compound & symmetry & case & theory & remark & cleaving energy [J m-2] \\
\hline
BN & Fmm2 & sheet, 1 layer & rev-vdW-DF2 & - & 0.34 \\
TiSnSe4 & P2/m & sheet, 2 layers & LDA & doubtful: it includes the strain energy of another functional's geometry & 0.24 \\
1T-HfSe₂ & - & ultrathin sheet, 3 ML & r2SCAN+D3(BJ) & - & 0.36 \\
monoclinic BiSb₃Se₃Te₃ & Pm, no. 6 & ultrathin sheet, 2 ML & PBE+D3(BJ) & - & 0.44 \\
hexagonal ordered GaTe₀.₅Se₀.₅ & P6₃mc, no. 186 & ultrathin sheet, layer count 1 & r2SCAN+D3(BJ) & - & 0.26 \\
1T-SnSe2 & P-3m1 & sheet, 4 layers & PBE+D3(BJ) & - & 0.37 \\
beta-MoTe₂ & - & ultrathin sheet, layer count 1 & LDA & - & 0.24 \\
rhombohedral ordered GaSe₀.₅S₀.₅ & R3m, no. 160 & ultrathin sheet, layer count 1 & MACE-MPA-0+D3(BJ) (machine-learned potential) & - & 0.32 \\
trigonal GeSSe & P3m1, no. 156 & ultrathin sheet, 3 ML & PET-OMat-S+D3(BJ) (machine-learned potential) & - & 0.37 \\
1T-TaS₂ & P3̄m1, no. 164 & ultrathin sheet, 2 ML & r2SCAN+D3(BJ) & - & 0.48 \\
2H-WSSe & P6₃mc, no. 186 & ultrathin sheet, 3 ML & MACE-MPA-0+D3(BJ) (machine-learned potential) & - & 0.54 \\
BiTeCl & P63mc & sheet, 3 layers & PBE+D3(BJ) & - & 0.39 \\
Sn2SSe & P21/m & sheet, 2 layers & rev-vdW-DF2 & - & 0.48 \\
β-GaTe & - & ultrathin sheet, 2 ML & PBE+D3(BJ) & - & 0.31 \\
rhombohedral BiSbSTe₂ & R3m, no. 160 & ultrathin sheet, 2 ML & PBE+D3(BJ) & - & 0.44 \\
Janus SnSSe & - & ultrathin sheet, layer count 1 & MACE-MPA-0+D3(BJ) (machine-learned potential) & - & 0.36 \\